1. iron orthotitanate (space group P2₁, monoclinic): r²SCAN+U largest spin moment within a sphere 3.38 μB, best other order less best altermagnet -9.3 meV per magnetic atom; vs measured: Fe2TiO4 (phase not stated): ordered moment = 4.2 μB (for Fe, 4.2 K)
2. Zr₆CoBr₁₅ (space group Im-3m, cubic): r²SCAN+rVV10 bulk modulus 33 GPa
3. HfYbP₂ (space group R-3m, rhombohedral): r2SCAN permittivity at 633 nm (ε1) 6.0, permittivity at 633 nm (ε2) 11
4. Ru₂Ba₅O₁₀ (space group P6₃/mmc, hexagonal): r2SCAN mean spins with what they induce (Ru) 2.85 μB
5. Ga₂IrRhLa (space group P4/nmm, tetragonal): r2SCAN mean interband ε2 from 800 to 2500 nm 36
6. PtIr₃Sc₂Si₄ (space group P-4m2, tetragonal): r2SCAN electrons per atom (filled shells, Sc 3d) 1.8, band centre from the Fermi level (filled shells, Sc 3d) -2.25 eV, electrons per atom (filled shells, Ir 5d) 8.2, band centre from the Fermi level (filled shells, Ir 5d) -3.69 eV, electrons per atom (filled shells, Pt 5d) 8.9, band centre from the Fermi level (filled shells, Pt 5d) -4.83 eV
7. tellurium trioxide (space group P6₃22, hexagonal): r2SCAN elastic constant (C11) 264 GPa, elastic constant (C12) 86.8 GPa, elastic constant (C13) 104 GPa, elastic constant (C33) 349 GPa, elastic constant (C44) 166 GPa
8. SrCsPSe₄ (space group P2₁/m, monoclinic): r²SCAN+rVV10 electrons per atom (filled shells, Cs 5p) 6.0, band centre from the valence band top (filled shells, Cs 5p) -7.85 eV, electrons per atom (filled shells, P 3p) 3.0, electrons per atom (filled shells, Se 4p) 4.8, band centre from the valence band top (filled shells, Se 4p) -1.78 eV